Computed values

a (100)-oriented Ca1 Ga2 Ni1 Ru1 surface in I-4m2 (8.3 Å slab) was studied in r²SCAN, where its surface energy equals 1.6 J/m2. Within PET-MAD-S 1.6 (machine-learned potential), a (11-20)-oriented Au1 Ga1 Zr1 surface in P-6m2 (8.7 Å slab) is found to have a surface energy of 1.8 J/m2. Within r2SCAN+D3(BJ)-ATM+SOC, the (100) surface of In2Ga3As2Sb3 in Imm2 (8.6 Å film) (remark: doubtful: it includes the strain energy of another functional's geometry) is found to have a surface energy of 0.6 J/m2. Within GGA-PBEsol, the (110) surface of MgScZr2 in Pmm2 (5.1 Å film) is found to have a surface energy of 1.3 J/m2. Within GGA-PBEsol, a (110)-oriented Cs1 Hg1 Se3 Y1 surface in Cmcm (4.1 Å slab) is found to have a surface energy of 0.5 J/m2. a (010)-oriented ordered Sn0.4Ge0.6S0.4Se0.6 surface in Cm (4.0 Å slab) was studied in TM (remark: doubtful: it includes the strain energy of another functional's geometry), where its surface energy equals 0.2 J/m2. a (111)-oriented B1 Bi2 Pd6 surface in Fm-3m (14.5 Å slab) was studied in vdW-DF (remark: doubtful: it includes the strain energy of another functional's geometry), where its surface energy equals 0.7 J/m2. The (110) surface of SrCa5Zn4 in P4/mmm (10.4 Å film) was studied in HSE06 (remark: doubtful: it includes the strain energy of another functional's geometry), where its surface energy equals 0.6 J/m2. The (100) surface of BaWFeP2 in I-4m2 (3.8 Å film) was studied in PET-OMat-S (machine-learned potential), where its surface energy equals 1.2 J/m2. a (100)-oriented Si1 Ti8 surface in I4/mmm (4.3 Å slab) was studied in HSE06 (remark: doubtful: it includes the strain energy of another functional's geometry), where its surface energy equals 2.1 J/m2. Within r²SCAN, a (110)-oriented Co2 Fe3 Ni3 surface in P4mm (6.9 Å slab) is found to have a surface energy of 2.5 J/m2. a (110)-oriented Al1 Ir1 Ru1 Zr1 surface in F-43m (8.8 Å slab) was studied in r²SCAN, where its surface energy equals 2.4 J/m2.